bilayer of α-In2Se3-type Al2Te3 (fourfold side up) on α-In2Se3-type Al2Te3 (fourfold side down) in AbBcA CaBbC stacking, site order: bottom to top, uppercase = anion by r²SCAN+rVV10 (remark: not checked against measurements) -> E_rel (reference: AbBcA BcAaB stacking) 10.27 meV per unit cell, interlayer gap Δz between the interfacial atomic planes 3.555 Å, rigid-layer shear mode frequency 10.6 cm-1, rigid-layer breathing mode frequency 20.7 cm-1
P21/c monoclinic phase of HfO₂ with Tm dopants at 6.25% of cation sites and charge-neutralizing O vacancies at 1.56% of sites, cell and ions relaxed to zero stress, single Hf₃₀Tm₂O₆₃ SQS cell by r²SCAN+rVV10 (remark: not checked against measurements) -> ΔE relative to the polar Pca2_1 phase -36.1 meV per formula unit